MnFePt6Ni [Fmm2]; HSEsol; net spin moment: 1.17 μ_B/atom